the reaction HCl* → Cl* + H* on Si-terminated tetragonal WSi2(112) precovered with 7.2 N per nm², 1.24 nm² cell; RPBE//rev-vdW-DF2 (remark: the saddle has no imaginary mode on a rigid slab; the surface itself rearranges); energy of the transition state less that on the clean surface, both relative to the gas -0.04 eV
freestanding monolayer h-BN, one impact of a neutral 5 eV Cl atom, incident along the normal, aimed at a point 0.1 Å from the highest B atom, on a line that passes 0.10 Å from B at the top and 1.38 Å from N at the top, slab at 0 K, at the moment of the greatest force on the projectile; r²SCAN (remark: not checked against measurements; one trajectory, not a mean); potential energy (relative to the slab at rest and the projectile far away) 3.03 eV
missing oxygen atom in the amorphous In₂O₃ network, 180-atom sample no. 5; HISS + transition-state theory with r2SCAN prefactors (remark: a learned potential made the glass; not checked against measurements); log10 of the defect's diffusivity in cm²/s (charge +2, at 100 °C) -17.0; log10 of the defect's diffusivity in cm²/s (charge +2, at 200 °C) -13.7; log10 of the defect's diffusivity in cm²/s (charge +2, at 300 °C) -11.6; log10 of the defect's diffusivity in cm²/s (charge +2, at 400 °C) -10.1
the aqueous cleavage of the Si-O bond of Si-OH at a corner of the cage Si4O6, whose other corners bear H (a cluster model of SiO2) by water (helped by H3PO4), 3 further explicit waters, etchant at 1 mol/L, associative path; ωB97M-V/C-PCM//B3LYP-D4 (remark: this method missed its lab check; in ωB97M-V/SMD it lies below a neighboring minimum, so is no barrier from that side; a structure keeps a stray imaginary mode); Gibbs energy of the second transition state relative to the separated reactants (2 H transfers, 25 °C) 66.6 kJ/mol